Relaxed structures from a DFT study of these cases:
- TiI4 adsorbed on a full inhibitor layer of butanethiol (bound by BuSH → C4H9S* + ½ H2; 5.6 per nm²) on bare TiN(100)
- the reaction TiI4 → TiI3* + I* at a full inhibitor layer of butanethiol (bound by BuSH → C4H9S* + ½ H2; 5.6 per nm²) on bare TiN(100)
- the reaction [C4H9S]* + TiI4 → I* + [C4H9S]TiI3 at a full inhibitor layer of butanethiol (bound by BuSH → C4H9S* + ½ H2; 5.6 per nm²) on bare TiN(100)
- TiI4 adsorbed on a full inhibitor layer of butanethiol (bound by BuSH → C4H9S* + ½ H2; 5.6 per nm²), less one molecule per cell, on bare TiN(100)
- the reaction TiI4 → TiI3* + I* at a full inhibitor layer of butanethiol (bound by BuSH → C4H9S* + ½ H2; 5.6 per nm²), less one molecule per cell, on bare TiN(100)
- the reaction [C4H9S]* + TiI4 → I* + [C4H9S]TiI3* at a full inhibitor layer of butanethiol (bound by BuSH → C4H9S* + ½ H2; 5.6 per nm²), less one molecule per cell, on bare TiN(100)

They can include metastable forms and reference structures, such as a clean host or a free molecule. Learned potentials proposed many of the starting structures, and made any amorphous part.

A slab (C36H81I4N80S9Ti81, net moment 0.8 μB), relaxed in r2SCAN+rVV10 with the first 80 atoms held:
291
Lattice="13.3585 0 0 0 13.3585 0 0 0 32.5" pbc="T T F"
N 0 0 6
N 6.679 0 6
Ti 4.676 0.668 6
Ti 11.355 0.668 6
N 2.672 1.336 6
N 9.351 1.336 6
Ti 0.668 2.004 6
Ti 7.347 2.004 6
N 5.343 2.672 6
N 12.023 2.672 6
Ti 3.34 3.34 6
Ti 10.019 3.34 6
N 1.336 4.008 6
N 8.015 4.008 6
Ti 6.011 4.676 6
Ti 12.691 4.676 6
N 4.008 5.343 6
N 10.687 5.343 6
Ti 2.004 6.011 6
Ti 8.683 6.011 6
N 0 6.679 6
N 6.679 6.679 6
Ti 4.676 7.347 6
Ti 11.355 7.347 6
N 2.672 8.015 6
N 9.351 8.015 6
Ti 0.668 8.683 6
Ti 7.347 8.683 6
N 5.343 9.351 6
N 12.023 9.351 6
Ti 3.34 10.019 6
Ti 10.019 10.019 6
N 1.336 10.687 6
N 8.015 10.687 6
Ti 6.011 11.355 6
Ti 12.691 11.355 6
N 4.008 12.023 6
N 10.687 12.023 6
Ti 2.004 12.691 6
Ti 8.683 12.691 6
Ti 0 0 8.112
Ti 6.679 0 8.112
N 4.676 0.668 8.112
N 11.355 0.668 8.112
Ti 2.672 1.336 8.112
Ti 9.351 1.336 8.112
N 0.668 2.004 8.112
N 7.347 2.004 8.112
Ti 5.343 2.672 8.112
Ti 12.023 2.672 8.112
N 3.34 3.34 8.112
N 10.019 3.34 8.112
Ti 1.336 4.008 8.112
Ti 8.015 4.008 8.112
N 6.011 4.676 8.112
N 12.691 4.676 8.112
Ti 4.008 5.343 8.112
Ti 10.687 5.343 8.112
N 2.004 6.011 8.112
N 8.683 6.011 8.112
Ti 0 6.679 8.112
Ti 6.679 6.679 8.112
N 4.676 7.347 8.112
N 11.355 7.347 8.112
Ti 2.672 8.015 8.112
Ti 9.351 8.015 8.112
N 0.668 8.683 8.112
N 7.347 8.683 8.112
Ti 5.343 9.351 8.112
Ti 12.023 9.351 8.112
N 3.34 10.019 8.112
N 10.019 10.019 8.112
Ti 1.336 10.687 8.112
Ti 8.015 10.687 8.112
N 6.011 11.355 8.112
N 12.691 11.355 8.112
Ti 4.008 12.023 8.112
Ti 10.687 12.023 8.112
N 2.004 12.691 8.112
N 8.683 12.691 8.112
Ti 4.688 0.656 10.217
Ti 11.371 0.674 10.226
N 2.671 1.336 10.239
Ti 0.643 2.011 10.23
Ti 7.367 2.019 10.226
Ti 3.345 3.348 10.229
N 1.337 4.004 10.246
Ti 6.006 4.664 10.244
Ti 12.689 4.656 10.234
Ti 1.988 6.013 10.23
Ti 8.697 6.016 10.227
Ti 4.671 7.35 10.224
Ti 11.343 7.364 10.227
Ti 0.665 8.699 10.227
Ti 7.327 8.672 10.24
Ti 3.313 10.006 10.236
Ti 10.04 10.026 10.224
Ti 6.016 11.355 10.215
Ti 12.679 11.351 10.225
Ti 2.006 12.673 10.201
Ti 8.668 12.691 10.236
N 6.681 0.009 10.261
N 9.363 1.331 10.28
N 5.348 2.664 10.271
N 12.018 2.673 10.263
Ti 10.033 3.338 10.273
N 8.024 4.017 10.278
N 4.001 5.347 10.269
N 10.695 5.347 10.266
N 6.677 6.666 10.268
N 13.348 6.682 10.268
N 2.662 8.008 10.262
N 9.341 8.029 10.269
N 5.327 9.355 10.275
N 12.025 9.353 10.252
N 1.322 10.69 10.282
N 8.017 10.676 10.263
N 4.01 12.009 10.256
N 10.679 12.032 10.259
N 0.005 13.355 10.267
Ti 2.676 1.337 12.229
N 8.743 6.06 12.247
N 6.065 11.384 12.24
N 2.067 12.706 12.202
N 4.617 0.627 12.277
N 11.414 0.676 12.261
N 0.678 1.984 12.341
N 7.419 2.04 12.252
N 3.364 3.325 12.333
Ti 1.339 4 12.328
N 5.941 4.634 12.294
N 12.708 4.664 12.31
Ti 3.976 5.362 12.323
N 1.955 5.993 12.282
Ti 13.34 6.669 12.301
N 4.708 7.351 12.262
N 11.331 7.379 12.287
N 7.246 8.636 12.267
N 0.695 8.682 12.29
N 3.252 9.991 12.285
N 10.074 10.052 12.271
N 12.64 11.362 12.271
N 8.601 12.658 12.278
Ti 0.02 0.003 12.39
Ti 6.663 0.031 12.378
Ti 9.374 1.3 12.367
Ti 5.353 2.656 12.372
Ti 12.029 2.675 12.406
N 10.017 3.344 12.418
Ti 8.035 4.031 12.397
Ti 10.719 5.357 12.351
Ti 6.686 6.645 12.375
Ti 2.652 8.01 12.423
Ti 9.334 8.05 12.373
Ti 5.309 9.361 12.382
Ti 1.302 10.735 12.424
Ti 8.004 10.68 12.359
Ti 4.022 12.006 12.365
Ti 10.682 12.025 12.378
Ti 12.038 9.349 12.469
S 6.308 1.458 14.507
S 7.638 5.438 14.493
S 8.751 9.422 14.458
S 4.884 10.922 14.478
S 1.028 12.44 14.506
S 10.236 13.19 14.519
S 3.51 7.253 14.603
S 12.842 9.065 14.691
S 11.966 2.52 15.018
H 6.537 8.579 15.015
I 1.898 3.744 15.118
H 8.053 12.337 15.135
H 9.912 3.772 15.233
I 11.632 5.919 15.153
H 2.691 10.206 15.195
H 5.493 4.68 15.344
H 4.171 0.706 15.39
H 9.633 2.033 15.411
H 12.27 11.816 15.389
C 7.468 8.759 15.566
C 10.292 2.854 15.685
C 6.509 4.757 15.746
C 3.655 10.365 15.692
C 9.006 12.485 15.658
C 5.186 0.808 15.79
H 10.776 8.61 15.761
C 13.253 11.957 15.835
H 1.563 6.541 15.884
H 7.84 7.789 15.897
H 9.375 11.496 15.934
H 6.859 3.745 15.952
C 11.614 9.245 16.03
H 4.008 9.39 16.031
H 11.245 10.272 16.041
H 5.545 13.16 16.015
C 2.435 7.167 16.087
H 0.256 10.984 16.168
H 2.07 8.175 16.298
H 6.757 10.606 16.4
H 8.267 0.893 16.62
H 3.041 12.246 16.553
H 12.743 0.503 16.683
Ti 13.014 3.888 16.742
C 7.244 9.692 16.749
H 3.766 5.687 16.803
H 5.991 6.539 16.812
C 8.835 0 16.892
H 4.655 2.606 16.857
C 3.516 11.313 16.872
C 5.212 1.68 17.04
C 6.55 5.622 16.999
C 13.167 12.909 17.008
H 9.82 0.333 17.234
H 6.247 1.976 17.246
C 10.402 2.999 17.188
H 7.584 5.931 17.193
C 3.311 6.599 17.199
H 8.215 9.987 17.152
H 4.512 11.576 17.243
H 12.532 7.807 17.317
H 4.135 7.298 17.374
H 9.403 8.293 17.369
C 12.176 8.838 17.377
H 0.808 13.127 17.388
H 11.07 3.845 17.456
H 8.791 4.364 17.474
H 5.441 8.781 17.483
H 10.822 2.096 17.637
H 8.325 2.679 17.572
H 13.051 9.447 17.621
H 1.731 10.382 17.625
H 11.334 12.019 17.671
H 7.139 12.33 17.716
C 9.098 3.393 17.87
C 6.433 9.043 17.863
C 2.726 10.656 17.995
C 8.138 12.636 18.037
H 3.62 0.671 18.07
H 4.978 4.604 18.072
H 6.911 8.101 18.139
C 12.307 12.285 18.105
C 6.015 4.908 18.234
H 3.217 9.712 18.249
C 4.651 0.973 18.268
H 1.801 5.592 18.333
H 10.162 7.027 18.322
C 9.902 8.086 18.315
H 8.683 11.713 18.26
H 5.218 0.051 18.439
H 6.571 3.979 18.373
H 12.763 11.34 18.414
I 1.175 2.475 18.455
C 2.638 6.263 18.521
C 11.14 8.958 18.498
H 10.831 10.006 18.591
H 1.449 8.067 18.789
I 12.475 5.489 18.905
H 5.796 10.854 18.895
H 2.081 12.451 19.046
H 11.641 0.751 19.096
H 7.539 1.066 19.109
H 3.344 5.68 19.121
H 9.181 8.263 19.117
C 6.29 9.904 19.11
C 2.593 11.507 19.25
C 8.042 0.117 19.299
C 2.166 7.453 19.339
C 12.092 13.145 19.341
H 4.121 2.752 19.387
C 9.211 3.454 19.388
H 5.519 6.662 19.419
H 11.627 8.697 19.443
C 4.695 1.834 19.523
C 6.118 5.751 19.497
H 7.267 10.131 19.545
H 3.008 8.089 19.628
H 9.036 0.341 19.693
H 9.84 4.288 19.699
H 7.153 6.05 19.684
H 3.574 11.749 19.667
H 13.036 0.001 19.845
H 5.719 2.114 19.781
H 9.656 2.541 19.786
H 8.231 3.577 19.853
H 5.698 9.391 19.872
H 2.025 10.979 20.019
H 11.437 12.636 20.052
H 7.482 12.955 20.08
H 1.673 7.118 20.254
H 4.268 1.303 20.377
H 5.766 5.198 20.37

A slab (C32H72IN80S8Ti80), relaxed in r2SCAN+rVV10 with the first 80 atoms held:
273
Lattice="13.3585 0 0 0 13.3585 0 0 0 32.5" pbc="T T F"
N 0 0 6
N 6.679 0 6
Ti 4.676 0.668 6
Ti 11.355 0.668 6
N 2.672 1.336 6
N 9.351 1.336 6
Ti 0.668 2.004 6
Ti 7.347 2.004 6
N 5.343 2.672 6
N 12.023 2.672 6
Ti 3.34 3.34 6
Ti 10.019 3.34 6
N 1.336 4.008 6
N 8.015 4.008 6
Ti 6.011 4.676 6
Ti 12.691 4.676 6
N 4.008 5.343 6
N 10.687 5.343 6
Ti 2.004 6.011 6
Ti 8.683 6.011 6
N 0 6.679 6
N 6.679 6.679 6
Ti 4.676 7.347 6
Ti 11.355 7.347 6
N 2.672 8.015 6
N 9.351 8.015 6
Ti 0.668 8.683 6
Ti 7.347 8.683 6
N 5.343 9.351 6
N 12.023 9.351 6
Ti 3.34 10.019 6
Ti 10.019 10.019 6
N 1.336 10.687 6
N 8.015 10.687 6
Ti 6.011 11.355 6
Ti 12.691 11.355 6
N 4.008 12.023 6
N 10.687 12.023 6
Ti 2.004 12.691 6
Ti 8.683 12.691 6
Ti 0 0 8.112
Ti 6.679 0 8.112
N 4.676 0.668 8.112
N 11.355 0.668 8.112
Ti 2.672 1.336 8.112
Ti 9.351 1.336 8.112
N 0.668 2.004 8.112
N 7.347 2.004 8.112
Ti 5.343 2.672 8.112
Ti 12.023 2.672 8.112
N 3.34 3.34 8.112
N 10.019 3.34 8.112
Ti 1.336 4.008 8.112
Ti 8.015 4.008 8.112
N 6.011 4.676 8.112
N 12.691 4.676 8.112
Ti 4.008 5.343 8.112
Ti 10.687 5.343 8.112
N 2.004 6.011 8.112
N 8.683 6.011 8.112
Ti 0 6.679 8.112
Ti 6.679 6.679 8.112
N 4.676 7.347 8.112
N 11.355 7.347 8.112
Ti 2.672 8.015 8.112
Ti 9.351 8.015 8.112
N 0.668 8.683 8.112
N 7.347 8.683 8.112
Ti 5.343 9.351 8.112
Ti 12.023 9.351 8.112
N 3.34 10.019 8.112
N 10.019 10.019 8.112
Ti 1.336 10.687 8.112
Ti 8.015 10.687 8.112
N 6.011 11.355 8.112
N 12.691 11.355 8.112
Ti 4.008 12.023 8.112
Ti 10.687 12.023 8.112
N 2.004 12.691 8.112
N 8.683 12.691 8.112
Ti 4.69 0.653 10.218
Ti 11.373 0.675 10.225
N 2.673 1.337 10.238
Ti 0.644 1.994 10.218
Ti 7.358 2.019 10.238
Ti 10.024 3.317 10.241
Ti 3.352 3.354 10.248
N 1.335 4.003 10.247
Ti 5.999 4.66 10.241
Ti 12.691 4.68 10.218
N 10.682 5.344 10.242
Ti 1.988 6.018 10.227
Ti 8.671 6.021 10.211
Ti 4.686 7.336 10.236
Ti 11.341 7.368 10.221
Ti 0.676 8.693 10.225
Ti 7.33 8.678 10.233
Ti 3.33 10 10.232
Ti 10.027 10.031 10.221
Ti 6.025 11.357 10.224
Ti 12.677 11.351 10.237
Ti 2.015 12.67 10.208
Ti 8.673 12.696 10.244
N 6.683 0.01 10.267
N 9.36 1.329 10.28
N 5.344 2.662 10.276
N 12.023 2.678 10.257
N 8.016 4.014 10.275
N 3.997 5.345 10.275
N 6.676 6.667 10.271
N 13.346 6.69 10.264
N 2.675 8.002 10.27
N 9.34 8.029 10.262
N 5.336 9.353 10.267
N 12.026 9.35 10.266
N 1.329 10.689 10.266
N 8.019 10.682 10.269
N 4.016 12.005 10.262
N 10.682 12.036 10.269
N 0.01 13.345 10.271
Ti 2.679 1.339 12.22
Ti 10.688 5.342 12.231
N 8.729 6.054 12.233
N 2.071 12.704 12.232
N 4.614 0.62 12.261
N 11.435 0.694 12.251
N 0.695 1.98 12.316
N 7.42 2.039 12.285
Ti 1.306 4.003 12.26
N 5.942 4.637 12.306
N 12.683 4.714 12.301
N 1.915 5.985 12.273
N 11.279 7.33 12.273
N 4.731 7.369 12.273
N 7.279 8.649 12.293
N 0.722 8.71 12.262
N 3.27 9.98 12.284
N 10.077 10.055 12.25
N 12.627 11.327 12.299
N 6.069 11.384 12.268
N 8.611 12.662 12.291
Ti 6.668 0.032 12.377
Ti 9.383 1.329 12.392
Ti 5.343 2.657 12.386
Ti 12.048 2.68 12.388
N 3.33 3.33 12.433
N 10.021 3.344 12.386
Ti 8.028 4.023 12.393
Ti 3.985 5.334 12.388
Ti 6.693 6.644 12.375
Ti 13.332 6.709 12.366
Ti 2.683 7.978 12.371
Ti 9.332 8.054 12.371
Ti 12.035 9.326 12.382
Ti 5.338 9.362 12.379
Ti 1.329 10.714 12.379
Ti 8.021 10.677 12.373
Ti 4.031 11.979 12.361
Ti 10.683 12.047 12.385
Ti 0.03 13.339 12.381
S 10.259 0.082 14.49
S 6.167 1.424 14.516
S 7.713 5.409 14.519
S 3.553 6.674 14.511
S 12.897 8.121 14.521
S 8.944 9.477 14.506
S 4.897 10.705 14.522
S 0.95 12.145 14.507
H 1.345 5.82 14.986
H 2.714 9.806 15.037
H 3.917 0.689 15.084
I 12.522 3.041 15.12
H 10.951 6.814 15.126
H 8.044 12.715 15.146
H 6.808 8.585 15.202
H 12.124 11.348 15.15
H 5.681 4.405 15.359
C 4.874 0.759 15.618
H 2.694 3.914 15.577
C 2.246 6.006 15.579
C 3.646 9.94 15.599
C 11.603 7.517 15.656
C 7.758 8.798 15.706
C 13.074 11.498 15.675
C 9.004 12.848 15.658
C 6.647 4.668 15.8
H 4.016 8.941 15.845
H 10.992 8.385 15.922
H 5.167 13.094 15.865
H 8.171 7.842 16.038
H 0.069 10.513 15.992
H 9.328 11.864 16.001
H 7.135 3.734 16.092
C 2.685 4.74 16.3
H 1.996 6.807 16.281
H 12.493 0.027 16.522
H 8.488 1.42 16.451
H 7.138 10.687 16.522
H 4.35 2.587 16.632
H 3.717 4.865 16.643
H 12.757 5.985 16.625
H 2.908 11.688 16.61
H 9.675 5.636 16.692
C 8.881 0.466 16.82
H 5.765 6.382 16.759
C 4.75 1.599 16.881
C 12.214 6.893 16.904
C 7.552 9.74 16.883
C 3.397 10.742 16.864
C 12.896 12.427 16.865
C 6.481 5.589 17.002
H 9.879 0.675 17.219
H 0.75 4.402 17.181
H 7.434 6.084 17.212
H 5.752 1.77 17.29
H 12.951 7.592 17.315
H 8.526 9.969 17.334
H 4.358 10.995 17.327
H 0.518 12.641 17.305
H 10.804 4.502 17.416
H 1.596 9.689 17.4
C 1.797 4.387 17.493
H 5.659 8.923 17.493
H 10.997 11.633 17.487
H 6.989 13.085 17.534
H 2.856 0.835 17.579
C 10.24 5.419 17.601
H 1.998 3.352 17.785
C 3.885 0.934 17.948
C 6.633 9.146 17.944
C 2.55 9.964 17.867
C 11.983 11.823 17.926
C 7.991 13.284 17.932
C 11.174 6.564 17.977
H 5.113 4.3 18.071
H 3.055 9.018 18.103
H 4.247 13.272 18.113
H 10.592 7.468 18.198
H 12.376 10.844 18.229
C 6.046 4.84 18.258
H 7.038 8.186 18.274
H 8.381 12.316 18.265
H 9.522 5.218 18.4
H 1.771 6.347 18.445
H 6.793 4.072 18.486
C 2 5.306 18.69
H 7.503 1.845 18.819
H 11.481 0.353 18.866
H 11.704 6.309 18.901
H 6.047 11.032 18.853
H 1.79 11.69 18.938
H 3.034 5.272 19.043
C 7.904 0.873 19.12
C 6.451 10.06 19.148
C 2.301 10.747 19.149
C 11.845 12.721 19.148
H 3.535 2.713 19.154
H 5.15 6.551 19.247
C 3.904 1.692 19.27
H 1.355 5.018 19.522
C 5.875 5.761 19.458
H 8.893 1.047 19.551
H 7.405 10.243 19.648
H 3.244 10.988 19.646
H 12.811 12.857 19.642
H 4.922 1.756 19.662
H 6.82 6.244 19.719
H 7.26 0.475 19.907
H 5.769 9.622 19.881
H 1.685 10.184 19.853
H 11.151 12.304 19.881
H 3.285 1.198 20.021
H 5.528 5.213 20.337
